Computed values

compound, space group, theory, remark, result
Sb₂Se₃(100)/LaInO₃(100) interface, -, r2SCAN+rVV10, -, ideal work of separation (W_sep) 0.623 J m-2; shortest interatomic distance across the interface 2.05 Å; interface dipole barrier 0.347 eV
P63mc CuI(0001)A on P63/mmc WS2(0001), -, r2SCAN+rVV10 with HSE06 band edges, -, ΔEv (CuI relative to WS₂) 0.526 eV; ΔEc (CuI relative to WS₂) 1.62 eV
film of NiGe(101) on As₂Te₃(100), -, r2SCAN+rVV10 with HSE06 band edges, this method failed a lab check: a barrier's change between two metals on one substrate, n-type Schottky barrier height 0.0204 eV; p-type Schottky barrier height 0.645 eV
Pnma MoO3(100) on Fm-3m GeTe(100), -, r2SCAN+rVV10 with HSE06 band edges, -, ΔEv (MoO₃ relative to GeTe) -2.93 eV; ΔEc (MoO₃ relative to GeTe) -0.00858 eV
Fm-3m CaO(100) on P42/ncm AuBr(001), -, r2SCAN+rVV10, -, ideal work of separation (W_sep) 0.298 J m-2; shortest interatomic distance across the interface 3.04 Å; interface dipole barrier -0.291 eV
YSe(100)/NdSF(001) interface, -, r2SCAN+rVV10, this method failed a lab check: work of separation, ideal work of separation (W_sep) 1.33 J m-2
YB₂(101̄1)/Mo₅Ge₃(100) interface, -, r2SCAN+rVV10, -, ideal work of separation (W_sep) 2.41 J m-2; shortest interatomic distance across the interface 2.14 Å; work function of YB₂ minus that of Mo₅Ge₃ -0.833 eV
N-terminated ε-Fe2N-type Ta₂N(1̄21̄1) covered by Cu₃Au(111), -, r2SCAN+rVV10, -, separation work 2.64 J m-2; adhesion work (no more than twice the surface energy of the metal) 2.64 J m-2; Young's contact angle 51.4 deg; interlayer distance at the interface 1.39 Å
Fm-3m Pb(111) on P42/ncm AuI(001), -, r2SCAN+rVV10, this method failed a lab check: work of separation, ideal work of separation (W_sep) 0.324 J m-2
CuAl₂(110)/AlAs(110) interface, -, r2SCAN+rVV10, this method failed a lab check: work of separation, ideal work of separation (W_sep) 1.08 J m-2
P63/mmc Ti2InN(0001) on P63/mmc CaIn2P2(0001), -, r2SCAN+rVV10, this method failed a lab check: work of separation, ideal work of separation (W_sep) 2.71 J m-2
vanadium arsenide VAs₂, C2/m, r²SCAN, -, net spin moment 0.00 Bohr magnetons per atom